DFT results

Crystal & Space group & System & Functional & Result \\
\hline
Bi1 Ca3 Cd6 Sb2 & C2/m & - & PBEsol & density ρ 7.050 g/cm³; average nearest-neighbour interatomic distance 3.109 Å; cell length a 11.75 Å; unit cell dimension b 6.304 Å; c-axis length 7.984 Å; β angle of the conventional unit cell 96.53 degrees \\
Ca1 Li2 P2 Sr1 & P-3m1 & - & r2SCAN & directionally averaged hole effective mass (harmonic mean) 0.299 m_0 \\
Au1 Ge2 Li1 & P-6m2 & - & HSE06 & V/N 34.1 Å³ per atom \\
nine-layer rhombohedral BaRuO3 & - & uniaxial strain ∥ [11-20]: -2.4% & PBEsol & lowest Γ-point phonon frequency excluding acoustic modes (imaginary reported as negative) 52.98 cm-1 \\
Ru5 Ta1 & Cmmm & - & HSE12s & DOS within ~0.2 eV of E_F 0.718 states/eV per atom; G_H 160.7 GPa; modulus of elasticity (Hill average) 414.5 GPa; ν_H 0.290; isotropic aggregate V_P 6.306 km s⁻¹; v_t (polycrystal) 3.432 km s⁻¹ \\
Cd3 Hg2 Se4 Te2 Zn1 & Cm & - & SG4 & calculated bandgap 0.00 eV \\
ordered Cd0.5Hg0.5S & R3m & pressure: 6 GPa & PET-OMat-S (machine-learned potential) & V/N 24.2 Å³ per atom \\
BaMg2Ge2 & I4/mmm & on the lattice of BaMg2Au2 & PBEsol & DOS within ~0.2 eV of E_F 0.551 states/eV per atom; orientationally averaged unscreened plasma frequency 4.024 eV; ω_p (basal plane) 3.913 eV; bare c-axis plasma frequency ω_p,c 4.239 eV; product of resistivity and electron mean free path, averaged over directions 15.29 10⁻¹⁶ Ω m²; basal-plane ρλ 17.14 10⁻¹⁶ Ω m² \\